Simulation summary

| formula | symmetry | system | theory | remark | substitutional energy [eV] |
|---|---|---|---|---|---|
| VMoW₂S₈ | Pmm2 | Bi on the W site (Bi_W) (site 2 of 2), 1 out of 4 | PET-OMat-S (machine-learned potential) | doubtful: it includes the strain energy of another functional's geometry | 5.48 |